## trigonal Hf3RhCu2Al3 (space group P31m), Zn_Al defect, 1 out of 9
DFT-r2SCAN results
lattice constant a: 6.465 Å
lattice constant c: 4.061 Å
mean distance from the doped site to its 12 nearest neighbours: 2.839 Å
change in volume per atom: -0.174 %

## MgPdF4, (010) film, about 13 Å thick ({110} on the underlying tetragonal axes)
DFT-PBEsol results
lattice constant a: 3.376 Å
lattice constant b: 6.621 Å
mean distance to the nearest neighbour: 1.989 Å
height between the outermost atoms: 12.28 Å

## tetragonal Ti2In5 (space group P4/mbm), Zr_Ti defect, 25% Zr doping
DFT-r2SCAN results
lattice constant a: 10.11 Å
lattice constant c: 3.018 Å
mean distance from the doped site to its 12 nearest neighbours: 3.088 Å
change in volume per atom: 2.658 %

## tetragonal V5GaB2 (space group I4/mcm)
DFT-r2SCAN results
lattice constant a: 5.797 Å
lattice constant c: 10.88 Å

## monoclinic Cs2ZnPo2 (space group C2/c), Rb_Cs defect, 1 out of 12
DFT-r2SCAN results
lattice constant a: 10.88 Å
lattice constant b: 15.59 Å
lattice constant c: 7.382 Å
mean distance from the doped site to its 8 nearest neighbours: 3.887 Å
change in volume per atom: -0.760 %

## ScSbSeTe2, freestanding sheet
DFT-r2SCAN results
lattice constant a: 4.070 Å
lattice constant b: 7.438 Å
height between the outermost atoms: 6.916 Å

## rhombohedral MgZn3SeTe3 (space group R3m), As_Se defect, 1 out of 4
DFT-r2SCAN results
lattice constant a: 4.289 Å
lattice constant c: 42.25 Å
mean distance from the doped site to its 4 nearest neighbours: 2.498 Å
change in volume per atom: -0.029 %

## tetragonal Ti3Se2 (space group I4/mmm), Cl_Se defect, 1 out of 10
r2SCAN+D3(BJ) results
lattice constant a: 3.339 Å
lattice constant c: 16.27 Å
mean distance from the doped site to its 5 nearest neighbours: 2.551 Å
change in volume per atom: -0.676 %

## tetragonal Ti2ZnSn (space group I4/mmm), Ta_Ti defect, 1 out of 18
DFT-r2SCAN results
lattice constant a: 4.050 Å
lattice constant c: 8.313 Å
mean distance from the doped site to its 12 nearest neighbours: 2.892 Å
change in volume per atom: 0.165 %

## monoclinic Ni2Zr3Ge4 (space group C2/m)
DFT-r2SCAN results
lattice constant a: 10.08 Å
lattice constant b: 3.999 Å
lattice constant c: 7.742 Å
density: 7.651 g/cm³
mean distance to the nearest neighbour: 2.474 Å
β of the conventional cell: 108.6 °

## monoclinic TiGeO4 (space group P2/c)
DFT-PBEsol results
lattice constant a: 4.445 Å
lattice constant b: 5.404 Å
lattice constant c: 4.848 Å

## orthorhombic PbSn3Se4 (space group Cmmm)
DFT-r2SCAN results
lattice constant a: 8.569 Å
lattice constant b: 12.11 Å
lattice constant c: 4.283 Å

## monoclinic monocalcium aluminate (CaAl2O4) (space group P21/m), Rh_Al defect (site 2 of 2), 1 out of 8
DFT-r2SCAN results
lattice constant a: 5.600 Å
lattice constant b: 3.809 Å
lattice constant c: 7.080 Å
mean distance from the doped site to its 6 nearest neighbours: 2.012 Å
change in volume per atom: 2.373 %

## orthorhombic MgHgZn2Te4 (space group Fmm2)
DFT-HSE06 results
lattice constant a: 8.903 Å
lattice constant b: 8.905 Å
lattice constant c: 12.78 Å
density: 5.680 g/cm³
mean distance to the nearest neighbour: 2.710 Å
mean distance from Hg to its 4 nearest neighbours: 2.829 Å

## Ag2MnSnS4 (space group I-42m)
DFT-PBEsol results
lattice constant a: 5.561 Å
lattice constant c: 11.66 Å

## In7P6As (space group P1)
DFT-PBEsol results
lattice constant a: 4.180 Å
lattice constant b: 9.333 Å
lattice constant c: 10.23 Å